Calculated properties

cubic Ta in Im-3m (+3.38% shear strain between [001] and [110]) was studied in r²SCAN+rVV10, where its average DOS within approximately ±0.2 eV of the Fermi level equals 1.293 states/eV per atom, its Fermi-surface average of vF equals 6.057 10⁵ m/s, its energy relative to the unstrained structure equals 4.578 meV atom⁻¹ and its τ_shear equals 2.402 GPa. monoclinic Ca2GeS3 in C2/c was studied in HSE03, where its calculated min. direct gap equals 2.783 eV and its median optical excitation energy equals 5.401 eV. tetragonal Ba2CuFeO3S in P4/nmm (-1.2% biaxial strain in the (100) plane) was studied in PBEsol, where its spectral reflectance at 589 nm equals 24.01 %, its refractive index n (λ = 589 nm) equals 2.869, its optical constant k at λ = 589 nm equals 0.363, its refractive index n (λ = 193 nm) equals 2.143 and its optical constant k at λ = 193 nm equals 1.013. orthorhombic barium tin arsenide Ba2SnAs2 in Immm was studied in HSE06, where its calculated energy band gap equals 0.00 eV. Within PBEsol, tetragonal magnesium zinc carbide MgZnC in P4_222 is found to have a harmonic mean of the directional hole effective masses of 0.174 m₀, a median optical excitation energy of 3.992 eV and an energy relative to the F-43m ordering of 84.03 meV atom⁻¹. MnRh2S4 in Fd-3m was studied in PBEsol, where its G_Hill equals 40.54 GPa, its Young's modulus (Voigt–Reuss–Hill average) equals 106.4 GPa, its largest single-site spin moment (m_max) equals 3.661 μ_B, its Voigt-Reuss-Hill Poisson ratio ν_VRH equals 0.312 and its aggregate compressional wave velocity VP equals 5.219 km s⁻¹. Within PBEsol, monoclinic yttrium vanadium oxide YV2O6 in C2/m is found to have a magnetic moment per atom of 0.11 Bohr magnetons per atom. Within HSE12s, orthorhombic Hf-Rh compound HfRh5 in Cmmm is found to have an average DOS within approximately ±0.2 eV of the Fermi level of 0.680 states/eV per atom. rhombohedral rubidium samarium oxide RbSmO2 in R-3m (+1.5% uniaxial strain along [0001], other dimensions held) was studied in HSE06, where its calculated energy band gap equals 0.00 eV. Within HSE06, monoclinic SrBiO3 (+2.25% shear strain between [100] and [010]) is found to have a calculated min. direct gap of 2.216 eV, an energy relative to the unstrained structure of 1.602 meV atom⁻¹ and a τ_shear of 1.484 GPa. Within EAM (force field), cubic Ti-Ta-W-Co compound TiTaWCo in F-43m is found to have a compression modulus of 170 GPa. tetragonal beryllium cadmium oxide BeCdO2 in I-42d was studied in RPA@r²SCAN, where its formation energy per atom equals -2.05 eV atom⁻¹. orthorhombic magnesium lead sulfide MgPbS2 in Pmc2_1 (on the lattice of MgHgS2) was studied in DD-RSH-CAM, where its calculated min. direct gap equals 1.654 eV. monoclinic Nb-W-Mo compound NbW2Mo4 in C2/m (at 16 GPa) was studied in r²SCAN, where its calculated energy band gap equals 0.00 eV. Within SevenNet-0 (machine-learned potential), TmCuGe in P63mc (+1.2% uniaxial strain along [11-20]) is found to have a mean atomic volume of 18.4 A^3/atom. cubic Pb4Al6O12Te in I-43m was studied in MACE-MPA-0 (machine-learned potential), where its formation energy per atom equals -2.43 eV atom⁻¹. LiNbRuGe in F-43m was studied in LDA, where its harmonic mean of the directional hole effective masses equals 0.585 m₀, its G_Hill equals 86.54 GPa, its Young's modulus (Voigt–Reuss–Hill average) equals 225.9 GPa, its elastic stiffness constant C11 equals 261.6 GPa and its elastic stiffness constant C12 equals 158.8 GPa. Within LDA, Fe2CoNi9 in P4/mmm is found to have an average DOS within approximately ±0.4 eV of the Fermi level of 1.110 states/eV per atom, a near-EF spin polarization of -61.70 % and a largest single-site spin moment (m_max) of 2.646 μ_B. Within HSE06, BaTiO3 in Amm2 (+3.6% shear strain between [001] and [010]) is found to have a calculated min. direct gap of 4.212 eV, an energy relative to the unstrained structure of 0.733 meV atom⁻¹ and a τ_shear of 0.457 GPa. Experimentally, unstrained BaTiO3 (tetragonal, P4mm) has a smallest direct gap of 3.05 eV (single crystal, 298 K, from k^2 extrapolation, optical absorption edge). Within PBEsol, cubic ruthenium iridium germanide RuIr2Ge in Fm-3m is found to have a frequency of the lowest Γ-point optical mode (negative values denote imaginary frequencies) of -104.2 cm^-1. Within PBEsol, orthorhombic vanadium germanide V5Ge in Cmmm (+1.5% biaxial strain in the (100) plane) is found to have a mean atomic volume of 13.3 A^3/atom. WRu4Ag3 in I4/mmm was studied in PBEsol, where its formation energy per atom equals 0.52 eV atom⁻¹. trigonal Mo3S4Se2 in P3m1 was studied in r²SCAN-L, where its calculated min. direct gap equals 0.858 eV. Within TM, orthorhombic iron cobalt boride FeCo3B4 in Pmm2 is found to have a calculated energy band gap of 0.00 eV.